First-principles data

According to transition-state theory on ωB97M-V//r²SCAN+rVV10, the reaction [C6H4N3]* + Ru(tmm)(CO)3 → [C6H4N3]Ru(tmm)(CO)2* + CO (Ru(tmm)(CO)3 = tricarbonyl(trimethylenemethane)ruthenium) at a full inhibitor layer of benzotriazole (bound by benzotriazole + NH2* → C6H4N3* + NH3; 3.4 per nm²), less one molecule per cell, on amorphous Si3N4 with 4.3 NH2 and 4.3 NH per nm² (1.16 nm² cell, gas at 10 Pa) (remark: not checked against measurements; from a constrained structure, not a true saddle; its edge-sharing tetrahedra may be unusually reactive; one patch of a glass that a learned potential made; the slab has a lower form; with estimated vibrations) has a log10 of the forward rate constant from the adsorbed state (s⁻¹) at 250 °C of -4.1. At the r²SCAN-D4//ωB97X-D3(BJ) level, gaseous AlMe(SMe) (name: (methanethiolato)(methyl)aluminium) (remark: not checked against measurements) shows an IP_vert of 7.37 eV, an AIE of 6.61 eV, a vertical electron affinity of 0.83 eV, an adiabatic EA of 1.22 eV and an anion VDE of 1.49 eV. According to ωB97M-V/SMD//B3LYP-D4, aqueous Si(OH)3-OAl(OH)3⁻ (before any attack on the bond shown by the dash) (remark: continuum solvation is poor at so high a charge) has a bond order (Wiberg) of the Si–O linkage to the departing fragment of 0.81, a net atomic charge of the silicon centre from intrinsic atomic orbitals of 1.94 e, an intrinsic atomic orbital (IAO) charge of the departing oxygen of -1.09 e, an energy of the highest occupied molecular orbital of -10.406 eV and a lowest virtual orbital energy ε_L (possibly a diffuse state) of 0.567 eV. At the r²SCAN level, an O atom (bonded to 1 In, 1 Ga and 1 Zn; 2.97 Å from the defect) at an O vacancy (charge +2; the missing O was bonded to 1 In and 1 Ga; nearest metals In at 2.4 Å, Ga at 2.5 Å, In at 3.0 Å, Ga at 3.3 Å and Zn at 3.3 Å) in low-density amorphous InGaZnO4 (4.75 g/cm³) (remark: not checked against measurements; a learned potential made the glass; includes a lasting rearrangement of the glass; without the cell's charged background, about 0.2 eV higher per unit of positive charge; with the core hole its sign may differ) shows an initial-state ΔBE(O 1s) vs. the O mean in the defect-free film of 0.45 eV and an initial-state O 1s core-level binding energy shift relative to the same atom in the defect-free structure of 0.49 eV. According to transition-state theory on optB88-vdW//r²SCAN+rVV10, the reaction O-[C3H9Si]* + Hf(OtBu)4 → O-Hf(OtBu)3* + [C3H9Si]OtBu (Hf(OtBu)4 = tetrakis(tert-butoxo)hafnium) at a full inhibitor layer of (dimethylamino)trimethylsilane (bound by SiMe3(NMe2) + H* → SiC3H9* + C2H7N; 2.8 per nm²), less one molecule per cell, on non-crystalline SiO2 with 4.1 surface OH groups per square nanometer (in-plane cell area 1.45 nm², pressure of the gas 10 Pa) (remark: not checked against measurements; one patch of a glass that a learned potential made; the slab has a lower form; with estimated vibrations) has a log10 of the site-normalized net reaction rate in s⁻¹ at 150 °C, with competing channels neglected of -27.3, a log10 of the site-normalized net reaction rate in s⁻¹ at 250 °C, with competing channels neglected of -23.3 and a log10 of the site-normalized net reaction rate in s⁻¹ at 350 °C, with competing channels neglected of -20.6. According to GGA-PBEsol, hexagonal Zr5AgIn3 (space group P63/mcm) (structure optimized with r2SCAN) has a Sharvin conductance per unit area through the (0001) plane of 0.607 ×10¹⁵ S/m², a Sharvin conductance per unit area through the (10-10) plane of 0.285 ×10¹⁵ S/m², a Sharvin conductance per unit area through the (11-20) plane of 0.283 ×10¹⁵ S/m² and a Sharvin conductance per unit area through the (10-11) plane of 0.525 ×10¹⁵ S/m². According to r²SCAN, the Σ33 (554)[1-10] symmetric tilt grain boundary in bcc Nb (remark: this method missed its lab check) has a grain boundary energy per unit area of 1.257 J/m2 and a ΔV/A of 0.10 Å. According to PBEsol on r²SCAN geometries, the model's 2 W atoms bonded to eight W, one Hf and one O in the electrode in a stack of orthorhombic Hf0.5Zr0.5O2 film between (001)-oriented tungsten electrodes (remark: atoms' shifts narrowly missed their lab check; one small model of the interface) has a mean ΔE_B(W 4f) (initial state, relative to the electrode-interior mean) of 0.02 eV, a minimum initial-state contribution to the W 4f binding-energy shift, measured from the mean line inside the electrode of -0.09 eV and a highest tungsten 4f core-level binding-energy shift (initial state) from the average over the interior of the electrode of 0.13 eV. According to r²SCAN ΔSCF on r²SCAN+rVV10 geometries, an O atom (in CO; bonded to C) of reacted CO2 (split into O (on Al and Ni) and CO (on Ni)) on clean NiAl(110) surface (areal coverage of 1.08 per square nanometer) (remark: its lab check passed, but had no case like this; other products may be lower) has an O 1s BE (vs. E_F, one-point calibration to experiment) of 532.45 eV. At the r²SCAN+rVV10 level, HfO2:Sc,Ta (12.5 and 12.5 cat%, respectively) in the monoclinic P21/c phase (relaxed lattice parameters and positions (zero stress), one Hf24Sc4Ta4O64 SQS, no configurational averaging) shows a tr(ε^S)/3 (static, relative) of 18.3, a lowest principal clamped static permittivity ε^S of 14.8, an ε_2^S (static, ε_1^S ≤ ε_2^S ≤ ε_3^S, principal values) of 19.1 and a highest principal component of the static clamped-strain permittivity of 20.9. At the PBEsol on r²SCAN geometries level, an additional scandium atom in the amorphous Al2O3 matrix (+2 charge state, Fermi level at the middle of the gap, averaged over supercells using the most stable site in each) (remark: not checked against measurements; a learned potential made the glass; an electronic state is unsure; charge or spin leaves the guest in some cells; this method may prefer other sites) shows a solution energy relative to bulk Sc of -2.67 eV and a solution energy with a gas-phase Sc atom as reference of -7.20 eV. According to optB88-vdW//rev-vdW-DF2, the reaction Ir(MeCp)* → Ir(cyclo[C(CH2)CHCHCHCH])* + H* on Ir(211) (remark: this method puts whole depositions too far uphill) has a ΔE_rxn (species adsorbed separately) of -0.80 eV.